DFT results

r2SCAN meta-GGA run on C₃V₄ in No. 65 finished: r2SCAN Fermi-surface spread of the superconducting gap Δk, including any spin-orbit correction = 74 %, defect-free London length λL calculated with r2SCAN, including the spin-orbit correction if any = 61 nm, ξ0 (clean limit) = 115 nm, r2SCAN λ⟨ω²⟩ with spin-orbit correction where applied = 1024 meV², logarithmic average phonon frequency ω_log in r2SCAN, including any spin-orbit correction = 35.8 meV
r2SCAN meta-GGA run on Ga₃Se₄ in No. 227 finished: r2SCAN Fermi-surface spread of the superconducting gap Δk, including any spin-orbit correction = 29 %, defect-free London length λL calculated with r2SCAN, including the spin-orbit correction if any = 62 nm, clean-limit coherence length (r2SCAN, with any SOC correction) = 407 nm, r2SCAN λ⟨ω²⟩ with spin-orbit correction where applied = 136 meV², logarithmic average phonon frequency ω_log in r2SCAN, including any spin-orbit correction = 11.3 meV, pair-breaking current density in the absence of defects = 6.5 MA/cm²
r2SCAN meta-GGA run on rock-salt NTi finished: r2SCAN Fermi-surface spread of the superconducting gap Δk, including any spin-orbit correction = 36 %, defect-free London length λL calculated with r2SCAN, including the spin-orbit correction if any = 33 nm, ξ0 (clean limit) = 49 nm, r2SCAN λ⟨ω²⟩ with spin-orbit correction where applied = 1271 meV², logarithmic average phonon frequency ω_log in r2SCAN, including any spin-orbit correction = 33.6 meV
r2SCAN meta-GGA run on In₂ScSe₄ in No. 166 finished: r2SCAN Fermi-surface spread of the superconducting gap Δk, including any spin-orbit correction = 52 %, defect-free London length λL calculated with r2SCAN, including the spin-orbit correction if any = 136 nm, clean-limit coherence length (r2SCAN, with any SOC correction) = 24 nm, r2SCAN λ⟨ω²⟩ with spin-orbit correction where applied = 121 meV², logarithmic average phonon frequency ω_log in r2SCAN, including any spin-orbit correction = 6.5 meV
r2SCAN meta-GGA run on CaRh₅Ti₄ in No. 123 finished: r2SCAN Fermi-surface spread of the superconducting gap Δk, including any spin-orbit correction = 106 %, defect-free London length λL calculated with r2SCAN, including the spin-orbit correction if any = 95 nm, clean-limit coherence length (r2SCAN, with any SOC correction) = 16 nm, λep⟨(ħω)²⟩ = 192.2 meV², logarithmic average phonon frequency ω_log in r2SCAN, including any spin-orbit correction = 9.1 meV
r2SCAN meta-GGA run on rock-salt SSc finished: r2SCAN Fermi-surface spread of the superconducting gap Δk, including any spin-orbit correction = 54 %, defect-free London length λL calculated with r2SCAN, including the spin-orbit correction if any = 40 nm, clean-limit coherence length (r2SCAN, with any SOC correction) = 62 nm, r2SCAN λ⟨ω²⟩ with spin-orbit correction where applied = 327 meV², logarithmic average phonon frequency ω_log in r2SCAN, including any spin-orbit correction = 16.0 meV
r2SCAN meta-GGA run on Ru3Rh5 in Pmm2 finished: r2SCAN Fermi-surface spread of the superconducting gap Δk, including any spin-orbit correction = 35 %, defect-free London length λL calculated with r2SCAN, including the spin-orbit correction if any = 41 nm, clean-limit coherence length (r2SCAN, with any SOC correction) = 220 nm, λep⟨(ħω)²⟩ = 256 meV², logarithmic average phonon frequency ω_log in r2SCAN, including any spin-orbit correction = 21.2 meV
r2SCAN meta-GGA run on MgN₅Ti₄ in No. 71 finished: r2SCAN Fermi-surface spread of the superconducting gap Δk, including any spin-orbit correction = 59 %, defect-free London length λL calculated with r2SCAN, including the spin-orbit correction if any = 50 nm, clean-limit coherence length (r2SCAN, with any SOC correction) = 54 nm, r2SCAN λ⟨ω²⟩ with spin-orbit correction where applied = 1155 meV², logarithmic average phonon frequency ω_log in r2SCAN, including any spin-orbit correction = 31.8 meV, thermodynamic critical field Hc at 0 K = 94 mT
r2SCAN meta-GGA run on Dy₂Ge₂In in No. 127 finished: r2SCAN Fermi-surface spread of the superconducting gap Δk, including any spin-orbit correction = 67 %, London magnetic penetration depth of the defect-free crystal = 68 nm, clean-limit coherence length (r2SCAN, with any SOC correction) = 229 nm, r2SCAN λ⟨ω²⟩ with spin-orbit correction where applied = 120 meV², logarithmic average phonon frequency ω_log in r2SCAN, including any spin-orbit correction = 11.2 meV
r2SCAN meta-GGA run on AsS₄Y₅ in No. 87 finished: r2SCAN Fermi-surface spread of the superconducting gap Δk, including any spin-orbit correction = 58 %, defect-free London length λL calculated with r2SCAN, including the spin-orbit correction if any = 42 nm, clean-limit coherence length (r2SCAN, with any SOC correction) = 501 nm, r2SCAN λ⟨ω²⟩ with spin-orbit correction where applied = 195 meV², logarithmic average phonon frequency ω_log in r2SCAN, including any spin-orbit correction = 16.2 meV
r2SCAN meta-GGA run on Zr4N3 in R-3m finished: r2SCAN Fermi-surface spread of the superconducting gap Δk, including any spin-orbit correction = 45 %, defect-free London length λL calculated with r2SCAN, including the spin-orbit correction if any = 73 nm, clean-limit coherence length (r2SCAN, with any SOC correction) = 49 nm, r2SCAN λ⟨ω²⟩ with spin-orbit correction where applied = 858 meV², logarithmic average phonon frequency ω_log in r2SCAN, including any spin-orbit correction = 26.7 meV
r2SCAN meta-GGA run on Mg2In7 in P-31m finished: r2SCAN Fermi-surface spread of the superconducting gap Δk, including any spin-orbit correction = 31 %, defect-free London length λL calculated with r2SCAN, including the spin-orbit correction if any = 35 nm, clean-limit coherence length (r2SCAN, with any SOC correction) = 290 nm, r2SCAN λ⟨ω²⟩ with spin-orbit correction where applied = 68 meV², ωln = 5.4 meV
r2SCAN meta-GGA run on NiP3 in Im-3 finished: r2SCAN Fermi-surface spread of the superconducting gap Δk, including any spin-orbit correction = 35 %, London magnetic penetration depth of the defect-free crystal = 91 nm, clean-limit coherence length (r2SCAN, with any SOC correction) = 53 nm, r2SCAN λ⟨ω²⟩ with spin-orbit correction where applied = 883 meV², logarithmic average phonon frequency ω_log in r2SCAN, including any spin-orbit correction = 34.8 meV
r2SCAN meta-GGA run on ZrNb2C3 in Immm finished: r2SCAN Fermi-surface spread of the superconducting gap Δk, including any spin-orbit correction = 31 %, defect-free London length λL calculated with r2SCAN, including the spin-orbit correction if any = 43 nm, clean-limit coherence length (r2SCAN, with any SOC correction) = 62 nm, r2SCAN λ⟨ω²⟩ with spin-orbit correction where applied = 1253 meV², ωln = 28.1 meV
r2SCAN meta-GGA run on Ga₆La₂Sr in No. 191 finished: r2SCAN Fermi-surface spread of the superconducting gap Δk, including any spin-orbit correction = 37 %, defect-free London length λL calculated with r2SCAN, including the spin-orbit correction if any = 83 nm, clean-limit coherence length (r2SCAN, with any SOC correction) = 129 nm, r2SCAN λ⟨ω²⟩ with spin-orbit correction where applied = 94 meV², logarithmic average phonon frequency ω_log in r2SCAN, including any spin-orbit correction = 9.1 meV
r2SCAN meta-GGA run on BaGeNi in No. 62 finished: r2SCAN Fermi-surface spread of the superconducting gap Δk, including any spin-orbit correction = 99 %, defect-free London length λL calculated with r2SCAN, including the spin-orbit correction if any = 131 nm, clean-limit coherence length (r2SCAN, with any SOC correction) = 184 nm, r2SCAN λ⟨ω²⟩ with spin-orbit correction where applied = 105 meV², logarithmic average phonon frequency ω_log in r2SCAN, including any spin-orbit correction = 11.1 meV
r2SCAN meta-GGA run on Sc2InS4 in Fd-3m finished: r2SCAN Fermi-surface spread of the superconducting gap Δk, including any spin-orbit correction = 132 %, defect-free London length λL calculated with r2SCAN, including the spin-orbit correction if any = 106 nm, clean-limit coherence length (r2SCAN, with any SOC correction) = 34 nm, r2SCAN λ⟨ω²⟩ with spin-orbit correction where applied = 370 meV², logarithmic average phonon frequency ω_log in r2SCAN, including any spin-orbit correction = 16.2 meV
r2SCAN meta-GGA run on GeIn₄La₃ in No. 140 finished: r2SCAN Fermi-surface spread of the superconducting gap Δk, including any spin-orbit correction = 56 %, defect-free London length λL calculated with r2SCAN, including the spin-orbit correction if any = 117 nm, clean-limit coherence length (r2SCAN, with any SOC correction) = 78 nm, r2SCAN λ⟨ω²⟩ with spin-orbit correction where applied = 84 meV², logarithmic average phonon frequency ω_log in r2SCAN, including any spin-orbit correction = 8.8 meV
r2SCAN meta-GGA run on N₃Y₂Zr in No. 164 finished: r2SCAN Fermi-surface spread of the superconducting gap Δk, including any spin-orbit correction = 45 %, defect-free London length λL calculated with r2SCAN, including the spin-orbit correction if any = 50 nm, clean-limit coherence length (r2SCAN, with any SOC correction) = 824 nm, r2SCAN λ⟨ω²⟩ with spin-orbit correction where applied = 772 meV², logarithmic average phonon frequency ω_log in r2SCAN, including any spin-orbit correction = 36.2 meV, thermodynamic critical field Hc at 0 K = 6 mT